crystal, space group, case, method, result
Hf2GeSi3 (100) surface, C2, 8.8 Å film, PBE, density of states within about 0.2 eV of the Fermi level 0.429 states/eV per atom
SnSiO4, Cmmm, -, HSE06, calculated band gap 3.63 eV
InGaAlP3 (010) surface, Cm, 8.0 Å film, LAK, ionization energy 5.87 eV
cubic K2PtBr6, Fm-3m, "(111) surface, 12.2 Å film", r2SCAN, surface energy 0.08 J/m2